monoclinic CuAgAu$_{2}$In$_{2}$Al$_{2}$Te$_{8}$ in C2 by r²SCAN → formation energy per atom -0.35 eV per atom
cubic CsLiSeO$_{4}$ in F$\bar{4}$3m by OFR2 → theoretical widest band gap in the vicinity of the Fermi level 4.292 eV, theoretical energy gap between occupied and unoccupied states 4.292 eV
monoclinic Cd$_{9}$SnSe$_{8}$ in Cm, pair arrangement: intermediate by r²SCAN → pair binding energy (negative = bound) -0.373 eV
HfPt$_{2}$Au, (110)-oriented film, t ≈ 12 Å, outermost Au atoms replaced with Cu by GGA-PBEsol → workfunction 4.63 eV